1. Ta2AlC (space group P63/mmc, hexagonal), N trapped at a vacancy of C: r2SCAN+rVV10 on rescaled r2SCAN geometries (remark: not checked against measurements) log₁₀ c_v for 50% N trapping at 100 °C (c_v in vacancies per host atom) -14.4, log₁₀ c_v for 50% N trapping at 400 °C (c_v in vacancies per host atom) -8.3, log₁₀ c_v for 50% N trapping at 800 °C (c_v in vacancies per host atom) -5.5